DFT results

[transition-state theory on optB88-vdW//r2SCAN+rVV10] clean molybdenum (110) surface, reaction Hf(NEtMe)4 → Hf(NEtMe)3* + NEtMe* (Hf(NEtMe)4 = tetrakis(ethylmethylamido)hafnium), 1.12 nm² cell, gas at 10 Pa (remark: r2SCAN+rVV10 missed its lab check on sticking probabilities; an unconfirmed saddle; crowded by its periodic images; with estimated vibrations): lg(k/s⁻¹) for the reaction starting from the adsorbed state, 250 °C = 8.3
[harmonic transition-state theory on r2SCAN+rVV10//rev-vdW-DF2] elementary step AlH(CH3)2* + ScCl3* → AlH(CH3)2Cl* + ScCl2* on Al/Sc-terminated Al3Sc(111) (remark: the same calculation in rev-vdW-DF2 missed its lab check on barriers; the saddle has no imaginary mode on a rigid slab): log10 of the site-normalized forward rate constant in s⁻¹ at unit coverages, 200 °C = -1.1, log10 of the site-normalized forward rate constant in s⁻¹ at unit coverages, 300 °C = 1.4, log10 of the site-normalized forward rate constant in s⁻¹ at unit coverages, 400 °C = 3.2, 300 °C reverse rate constant per site at unit coverages, log10(k/s⁻¹) = 8.4
[r2SCAN+rVV10] wurtzite Al0.75Sc0.25N with Si on 4.17% of the cation sites and C on 4.17% of the anion sites, stress-free, one quasi-random Al34Sc12Si2C2N46 cell: average Bader charge of Al = 2.49 e, average Bader charge of Sc = 1.89 e, average Bader charge of Si = 3.05 e, average Bader charge of N = -2.33 e, average Bader charge of C = -3.02 e
[HSE06 + Boltzmann transport with a constant mean free path] Ni6Lu3Si2 [Im-3m], r2SCAN structure (remark: the same calculation in r2SCAN missed its lab check): effective carrier density derived from the magnitude of the averaged Hall coefficient at 295 K = 0.0928 ×10²² cm⁻³, μ_Hall/ℓ (T = 295 K, MFP ℓ in nm) = 6.45 cm²/Vs
[r2SCAN] non-crystalline In-Zn oxide of metal composition In:Zn = 1:2, O atom (bonded to 1 In and 3 Zn; 2.51 Å from the defect) at an O vacancy (charge 0; the missing O was bonded to 2 In and 3 Zn; nearest metals Zn at 2.0 Å, In at 2.0 Å, Zn at 2.1 Å, In at 2.2 Å and Zn at 2.5 Å) (remark: not checked against measurements; a learned potential made the glass; it may ionize in a larger cell; with the core hole its sign may differ): O 1s XPS binding energy shift (initial-state approximation) referenced to the mean of all O sites in the defect-free film = 0.55 eV, O 1s binding energy shift without final-state effects, relative to the same atom in the absence of the defect = 0.19 eV
[r2SCAN+rVV10//rev-vdW-DF2] dissociation of SiHBr2* into SiHBr* and Br* on Si-terminated hexagonal MoSi2(10-11) (remark: the same calculation in rev-vdW-DF2 missed its lab check; the surface itself rearranges; an earlier saddle may be higher): transition-state energy relative to the adsorbed reactant = 0.03 eV
[r2SCAN] As on an interfacial Si site (coherent interface, C54 TiSi2(001) / O-terminated α-quartz SiO2(0001)), substituting on the most open Si site, one solute atom per 0.59 nm², matched at 1:1 surface cells, rotated by 0.1°, SiO2 strained by -2.9% and -3.4%, with a the shortest axis and c the longest (remark: not checked against measurements; an idealized interface, with no sites tried inside the SiO2): impurity segregation energy with respect to a substitutional lattice site in bulk TiSi2 (negative if bound) = -0.48 eV
[LDA] WS2 (5 ML, AbA BcB AbA BaB AcA stacking), sites lettered from the bottom, anions in capitals (remark: not checked against measurements): interlayer gap d between layers 1 and 2 from the bottom, measured between facing atomic planes = 2.937 Å, interlayer gap d between layers 2 and 3 from the bottom, measured between facing atomic planes = 2.944 Å, interlayer gap d between layers 3 and 4 from the bottom, measured between facing atomic planes = 2.950 Å, interlayer gap d between layers 4 and 5 from the bottom, measured between facing atomic planes = 2.939 Å